Computed values

harmonic transition-state theory on optB88-vdW//rev-vdW-DF2 run on the reaction CH2C(O)CHC(CH)O* → CH2C(O)CHCO* + CH* on Pt(111) (remark: the same calculation in rev-vdW-DF2 missed its lab check on barriers) finished: lg(k_fwd/s⁻¹) at 200 °C = 4.1, lg(k_fwd/s⁻¹) at 300 °C = 5.6, lg(k_fwd/s⁻¹) at 400 °C = 6.8, log10 kb (s⁻¹ per site, unit coverages) at 300 °C = -0.8
harmonic transition-state theory on rev-vdW-DF2 run on the reaction SiF2N(CH3)2* → N(CH3)2* + SiF2* on Ni/Si-terminated NiSi(010) (axes b < a < c) (remark: this method missed its lab check on barriers) finished: lg(k_fwd/s⁻¹) at 200 °C = 6.3, lg(k_fwd/s⁻¹) at 300 °C = 7.5, lg(k_fwd/s⁻¹) at 400 °C = 8.3, log10 kb (s⁻¹ per site, unit coverages) at 300 °C = 7.7
harmonic transition-state theory on optB88-vdW//rev-vdW-DF2 run on surface step CH₃OH* + F* → CH₃O* + HF* on an Mo(321) slab carrying 10.8 preadsorbed F atoms per nm², 1.11 nm² surface supercell (remark: the same calculation in rev-vdW-DF2 missed its lab check on clean surfaces' barriers) finished: log10 of the forward reaction rate per site in s⁻¹ at unit coverages and 200 °C = 10.6, log10 of the forward reaction rate per site in s⁻¹ at unit coverages and 300 °C = 11.0, log10 of the forward reaction rate per site in s⁻¹ at unit coverages and 400 °C = 11.4, log10 kb (s⁻¹ per site, unit coverages) at 300 °C = 8.5
harmonic transition-state theory on rev-vdW-DF2 run on CH₂CH(CH₂)O* + O* → CH₂CH(CH)O* + OH* on Ir(100) (remark: this method missed its lab check on barriers) finished: log10 of the forward reaction rate per site in s⁻¹ at unit coverages and 200 °C = 4.1, log10 of the forward reaction rate per site in s⁻¹ at unit coverages and 300 °C = 5.6, log10 of the forward reaction rate per site in s⁻¹ at unit coverages and 400 °C = 6.7, log10 kb (s⁻¹ per site, unit coverages) at 300 °C = 4.9
harmonic transition-state theory on r2SCAN+rVV10//rev-vdW-DF2 run on O-O bond scission in adsorbed O₂ to give 2 O* on Ru(0001) precovered by 5.9 Cl nm⁻², 1.02 nm² surface supercell (remark: the same calculation in rev-vdW-DF2 missed its lab check on clean surfaces' barriers) finished: lg(k_fwd/s⁻¹) at 200 °C = 12.3, lg(k_fwd/s⁻¹) at 300 °C = 12.5, lg(k_fwd/s⁻¹) at 400 °C = 12.6, log10 kb (s⁻¹ per site, unit coverages) at 300 °C = -18.3
harmonic transition-state theory on r2SCAN+rVV10//rev-vdW-DF2 run on the reaction Mo(NH3)(CO)4* → Mo(NH2)(CO)4* + H* on Mo/N-terminated β-Mo2N(001) (remark: the same calculation in rev-vdW-DF2 missed its lab check on barriers) finished: lg(k_fwd/s⁻¹) at 200 °C = 0.9, lg(k_fwd/s⁻¹) at 300 °C = 2.9, lg(k_fwd/s⁻¹) at 400 °C = 4.3
harmonic transition-state theory on r2SCAN+rVV10//rev-vdW-DF2 run on H₂O* → OH* + H* step on a η2-CuAl(001) slab with Al/Cu termination, Miller indices referred to axes b < c < a (remark: the same calculation in rev-vdW-DF2 missed its lab check on barriers) finished: lg(k_fwd/s⁻¹) at 200 °C = 7.7, lg(k_fwd/s⁻¹) at 300 °C = 8.5, lg(k_fwd/s⁻¹) at 400 °C = 9.1, log10 kb (s⁻¹ per site, unit coverages) at 300 °C = 1.4, log10 of the reactive sticking coefficient at 300 °C = -0.2
harmonic transition-state theory on rev-vdW-DF2 run on the reaction AlH(CH3)F* → AlHF* + CH3* on Al/Ru-terminated RuAl(110) (remark: this method missed its lab check on barriers; only an estimate, as no saddle converged) finished: lg(k_fwd/s⁻¹) at 200 °C = 10.9, lg(k_fwd/s⁻¹) at 300 °C = 11.2, lg(k_fwd/s⁻¹) at 400 °C = 11.3, log10 kb (s⁻¹ per site, unit coverages) at 300 °C = 9.4, log10 of the reactive sticking coefficient at 300 °C = 0.0
harmonic transition-state theory on rev-vdW-DF2 run on surface step cyclo-CCHCH₂CHCHCHCHCH* → cyclo-CCCH₂CHCHCHCHCH* + H* on θ-CuAl₂(101) (Al/Cu termination) (remark: this method missed its lab check on barriers) finished: lg(k_fwd/s⁻¹) at 200 °C = 2.8, lg(k_fwd/s⁻¹) at 300 °C = 4.6, lg(k_fwd/s⁻¹) at 400 °C = 5.9, log10 kb (s⁻¹ per site, unit coverages) at 300 °C = 4.6
harmonic transition-state theory on optB88-vdW//rev-vdW-DF2 run on the reaction Rh(EtCp)(cod)* → Rh(cyclo[C(CHCH3)CHCHCHCH])(cod)* + H* on Rh(211) precovered with 7.9 O per nm², 1.78 nm² cell, cod: 1,5-cyclooctadiene (remark: the same calculation in rev-vdW-DF2 missed its lab check on clean surfaces' barriers; the barrier may be too high, as the path starts above the reactants' lowest state; the surface itself rearranges; the layer rearranges into a higher form than its reference, and a lower one may exist; may be too fast, as any rise to the separated fragments isn't counted) finished: lg(k_fwd/s⁻¹) at 200 °C = -2.3, lg(k_fwd/s⁻¹) at 300 °C = 0.3, lg(k_fwd/s⁻¹) at 400 °C = 2.2
harmonic transition-state theory on rev-vdW-DF2 run on reaction Al(C₂H₅)₃* → Al(C₂H₅)₂* + C₂H₅* on the Al/Rh termination of RhAl(110) precovered by F at 9.9 per nm², 1.01 nm² surface supercell (remark: this method missed its lab check on clean surfaces' barriers; the surface itself rearranges; the layer rearranges into a lower form than its reference; it may split as it lands; the layer has a lower arrangement that the search missed; counts from the reactant's rearranged layer; the top may be too high, as its layer is in a higher form than the reactant's; the search may have missed a lower arrangement of the layer; may include a further rebuilding of the surface; may be too fast, as any rise to the separated fragments isn't counted) finished: lg(k_fwd/s⁻¹) at 200 °C = 11.2, lg(k_fwd/s⁻¹) at 300 °C = 11.4, lg(k_fwd/s⁻¹) at 400 °C = 11.5
harmonic transition-state theory on RPBE//rev-vdW-DF2 run on CHNC* → CH* + CN* on the Sc/Si-terminated ScSi(010) surface (lattice parameters c < a < b) finished: lg(k_fwd/s⁻¹) at 200 °C = 4.4, lg(k_fwd/s⁻¹) at 300 °C = 5.9, lg(k_fwd/s⁻¹) at 400 °C = 7.0, log10 kb (s⁻¹ per site, unit coverages) at 300 °C = -5.4